DFT results

Ga6AlAs7 (C2), neutral F interstitial, 56-atom cell, from the pure elements by r2SCAN+SOC (remark: doubtful: it includes the strain energy of another functional's geometry) -> energy of formation -2.29 eV
Sc6Pd5In (C2/m), neutral Sc vacancy (next to 1 In, 7 Pd and 6 Sc), 24-atom cell, from the pure elements by rev-vdW-DF2 (remark: doubtful: it includes the strain energy of another functional's geometry) -> energy of formation 1.76 eV
YCu3Al2 (Cmcm, no. 63), neutral Al antisite on the Y site, 24-atom cell, from the pure elements by vdW-DF3-opt1 (remark: doubtful: it includes the strain energy of another functional's geometry) -> energy of formation 2.01 eV
LaIrAl6 (P4/mmm, no. 123), neutral Ir vacancy, 32-atom cell, from the pure elements by OFR2 (remark: doubtful: it includes the strain energy of another functional's geometry) -> energy of formation 3.57 eV